Computed values

r²SCAN predicts that titanium gallium carbide (Ti8GaC4) (I4/m) (temperature: 1000, phases: crystal) has an AIMD crystal volume at 1000 K of 13.65 A^3/atom.
r²SCAN predicts that Ti2InN MAX phase (temperature: 1000, phases: crystal) has an AIMD crystal volume at 1000 K of 14.79 A^3/atom.